Simulation summary

r2SCAN shifted to the HSE06 gap gives BaCuInF7 (space group C2/c) a refractive index at 589 nm at 51° to the c axis of 1.48, a refractive index n along [010] at λ = 589 nm of 1.52 and a refractive index at 589 nm for light polarized at 14° to a of 1.52. r2SCAN meta-GGA gives Zr2TcTl (space group P4/mmm) a magnitude of e²qQ/h at the Tc site of 28.8 MHz, a position of the highest-frequency peak in the technetium NQR spectrum of 4.80 MHz, a zz component of the Tl electric-field-gradient tensor in its principal axis system of -3.92 ×10²¹ V/m² and a Tl quadrupolar asymmetry parameter ηQ of 0.00. r2SCAN with spin–orbit coupling gives Ge3Te2Se (space group C2/m, #12) a VB spin splitting of 0.00 meV, a spin-splitting parameter α of the valence band of 0.00 eV Å, a conduction-electron spin splitting of 0.00 meV and a spin-splitting strength α in the conduction band of 0.00 eV Å. r2SCAN+U+rVV10 predicts that CsCo2Cl7 (space group P21/m) has a calculated Eg^dir of 1.38 eV. HSE06 hybrid DFT gives Fr2AsOF5 (space group I4mm, #107) a calculated Eg^dir of 5.24 eV, a calculated SOC-corrected band gap of 5.08 eV and a calculated minimum direct band gap with spin-orbit coupling of 5.20 eV. r2SCAN meta-GGA gives CuFeCrTe4 (space group P4122, #91) an enthalpy of formation of -0.22 eV atom⁻¹. r2SCAN meta-GGA gives Mg3Pt4B3 (space group I-43d, #220) a N(EF) of 0.12 per eV per atom. r2SCAN+rVV10 shifted to the HSE06 gap gives Sb2Te2O7 (space group C2/m, #12) a photon energy at which the direct absorption coefficient reaches 1 μm⁻¹ of 3.54 eV, a calculated energy difference ΔE (absorption onset minus band gap) of 0.06 eV, a photon energy at which the direct absorption coefficient reaches 10 μm⁻¹ of 4.39 eV, an α_direct at λ = 589 nm of 0.00 per μm and an ideal solar cell efficiency η (thickness L = 0.5 μm, direct absorption) of 1.1 %.